Simulation summary

Fe$_{2}$Ni$_{5}$Ir (Pbam, No. 55), 193Ir Mössbauer spectroscopy
functional: r2SCAN
δ(Ir) relative to metallic Ir: 0.72 mm/s

Ba2InIrO6 (Fm-3m), 193Ir Mössbauer spectrum
functional: r2SCAN
δ(Ir) relative to metallic Ir: -0.35 mm/s
Ir Mössbauer ΔE$_{Q}$: 0.00 mm/s

La$_{2}$IrCu$_{3}$ (Fmmm, No. 69), 193Ir Mössbauer spectroscopy
functional: r2SCAN
δ(Ir) relative to metallic Ir: 1.97 mm/s

Y4Rh2IrCu (P4/mmm), 193Ir Mössbauer spectrum
functional: r2SCAN
δ(Ir) relative to metallic Ir: 1.85 mm/s

Y$_{3}$IrSn$_{2}$ (Pnma, No. 62), 193Ir Mössbauer spectroscopy
functional: r2SCAN
δ(Ir) relative to metallic Ir: 0.92 mm/s

Ti$_{5}$IrGa$_{2}$ (I4/mmm, No. 139), 193Ir Mössbauer spectroscopy
functional: r2SCAN
δ(Ir) relative to metallic Ir: 1.87 mm/s

BiCdIrO$_{6}$ (P$\bar{3}$1c, No. 163), 193Ir Mössbauer spectroscopy
functional: r2SCAN
δ(Ir) relative to metallic Ir: 0.64 mm/s

La$_{6}$CoIr$_{2}$ (P2$_{1}$/c, No. 14), 193Ir Mössbauer spectroscopy
functional: r2SCAN
δ(Ir) relative to metallic Ir: 3.04 mm/s

SrTaNbIr$_{2}$ (I$\bar{4}$m2, No. 119), 193Ir Mössbauer spectroscopy
functional: r2SCAN
δ(Ir) relative to metallic Ir: 2.79 mm/s

Sc2RhIr (P4/mmm), 193Ir Mössbauer spectrum
functional: r2SCAN
δ(Ir) relative to metallic Ir: 1.28 mm/s

TiNbMoIr (F$\bar{4}$3m, No. 216), 193Ir Mössbauer spectroscopy
functional: r2SCAN
δ(Ir) relative to metallic Ir: 1.55 mm/s
Ir Mössbauer ΔE$_{Q}$: 0.00 mm/s

LaMg$_{4}$Ir (Pmma, No. 51), 193Ir Mössbauer spectroscopy
functional: r2SCAN
δ(Ir) relative to metallic Ir: 1.33 mm/s

Y$_{2}$IrGe$_{2}$ (C2/m, No. 12), 193Ir Mössbauer spectroscopy
functional: r2SCAN
δ(Ir) relative to metallic Ir: 0.47 mm/s

Mo$_{2}$Rh$_{5}$Ir (Amm2, No. 38), 193Ir Mössbauer spectroscopy
functional: r2SCAN
δ(Ir) relative to metallic Ir: 1.02 mm/s

Rh$_{2}$IrGa$_{3}$ (P4/mmm, No. 123), 193Ir Mössbauer spectroscopy
functional: r2SCAN
δ(Ir) relative to metallic Ir: -1.27 mm/s

La$_{2}$Ir$_{2}$Si (C2/c, No. 15), 193Ir Mössbauer spectroscopy
functional: r2SCAN
δ(Ir) relative to metallic Ir: 1.27 mm/s

MgIr2Si (P4/mmm), 193Ir Mössbauer spectrum
functional: r2SCAN
δ(Ir) relative to metallic Ir: -0.35 mm/s

NbIrB$_{3}$ (Cmcm, No. 63), 193Ir Mössbauer spectroscopy
functional: r2SCAN
δ(Ir) relative to metallic Ir: -0.98 mm/s

CrCo$_{2}$Ir (Ama2, No. 40), 193Ir Mössbauer spectroscopy
functional: r2SCAN
δ(Ir) relative to metallic Ir: 1.37 mm/s

V$_{2}$IrN (R3m, No. 160), 193Ir Mössbauer spectroscopy
functional: r2SCAN
δ(Ir) relative to metallic Ir: 0.56 mm/s

Ir2ZrGa (I4/mmm), 193Ir Mössbauer spectrum
functional: r2SCAN
δ(Ir) relative to metallic Ir: -0.01 mm/s

Rb$_{3}$NaIrO$_{4}$ (C2/c, No. 15), 193Ir Mössbauer spectroscopy
functional: r2SCAN
δ(Ir) relative to metallic Ir: 1.83 mm/s

Ba12IrAg6 (R-3), 193Ir Mössbauer spectrum
functional: r2SCAN
δ(Ir) relative to metallic Ir: 3.27 mm/s

IrBrF2 (C2/m), 193Ir Mössbauer spectrum
functional: r2SCAN+rVV10
δ(Ir) relative to metallic Ir: -2.32 mm/s